PET-OMat-S (machine-learned potential) gives a neutral Pt-on-Y antisite in YRhPtSi2 [P4/nmm] (40-atom cell, from the pure elements) a formation energy E_f of 3.60 eV.

optPBE-vdW predicts that Ru substituting for Pt in 1T-PtSe2 [P-3m1] (1 in 9) has a substitutional energy of 0.56 eV.

r2SCAN predicts that a (0 0 1)-oriented VB surface [Pnma] (4.3 Å thick layer) has an avg. NN distance rNN of 1.934 angstrom, a slab thickness between the outermost nuclei of 2.973 angstrom and a separation of the closest pair of atoms of 1.717 angstrom.

HSE12 gives LiZrPtGa [F-43m] an electron effective mass m* of 1.41 m₀.

SCAN+rVV10 gives a (1 1 0)-oriented Hf3ZrPd2 surface [P4mm] (4.6 Å thick layer) (remark: doubtful: it includes the strain energy of another functional's geometry) a specific surface energy of 2.03 J/m^2.

DD-r2SCANH predicts that Cd2Zn4S3Se3 [Pm] has a calculated width of the largest electronic gap close to EF of 2.630 eV and a calculated energy separation between the highest filled and lowest empty states of 2.630 eV.

PBEsol gives the Cu_{Fe} defect in KFeAs [P4/nmm] (site fraction 1/8) (remark: doubtful) a total spin moment ms of the cell of 0.048 Bohr magnetons and a largest local spin magnetic moment μ_spin of 0.503 Bohr magnetons.

r2SCAN gives a (1 0 0)-oriented Cd3Hg2S4Se surface [I-4m2] (8.3 Å thick layer) an ionisation energy of 5.84 eV.